[HSE06] Ag2TeS (space group Pc), neutral Ag vacancy (next to 3 Ag, 2 S and 1 Te), 32-atom cell: theoretical largest Eg near the Fermi energy = 0.880 eV, theoretical HOMO-LUMO energy gap ΔEHL = 0.000 eV
[HSEsol] CrLaAs2 (space group R-3m), (11-20) surface, 8.0 Å thick: magnetic moment per atom = 0.76 Bohr magnetons per atom